Calculated properties

## gaseous iodomethane (CH3I), C atom (bonded to 3 H and I), isolated molecule
r2SCAN+rVV10 results
bond length C-H: 1.08 Å
bond length C-I: 2.14 Å

## zinc-blende SiGe, point defect Mn_i, ordered alloy, lowest-energy configuration for each charge state
HSE results
remark: not checked against measurements
isotropic principal value of the elastic dipole (positive if it expands the crystal) (charge +2, Fermi level at the valence band top): 7.4 eV

## rutile TiO2 in P42/mnm, Al on Ti's site next to a vacancy of O, charge 0, spin 1/2, about C1 symmetry, nucleus: Ti with 6 O at 1.86 to 2.04 Å, 2.8 Å from the atom with the most spin
PBEsol on HSE06 geometries results
remark: hardly checked against measurements for such a metal; much of the isotropic part may be the PAW potential's error; the orbital term is left out, and may be large
isotropic ⁴⁷Ti hyperfine coupling a: 5.63 MHz

## diamond-cubic Ge, point defect Ca_Ge, 1×10²⁰ cm⁻³ defects in the -2 charge state, Ca displaced on relaxation into an interstitial–vacancy-like pair, without phonon–carrier scattering
PBEsol (partly with r2SCAN force constants) + T-matrix and Boltzmann transport results
remark: the same calculation in r2SCAN missed its lab check on dopants that give free carriers; from a small supercell, whose images affect the defect strongly; the host's gap nearly or wholly closes in this functional; rough, as an atom is too loosely held to be harmonic; sensitive to a small gap between the defect's levels
mean phonon-defect scattering rate (0.5 THz): 0.42 ns⁻¹
mean phonon-defect scattering rate (1 THz): 74 ns⁻¹
mean phonon-defect scattering rate (1.5 THz): 130 ns⁻¹
mean phonon-defect scattering rate (2 THz): 120 ns⁻¹
mean phonon-defect scattering rate (3 THz): 99 ns⁻¹
mean phonon-defect scattering rate (4 THz): 82 ns⁻¹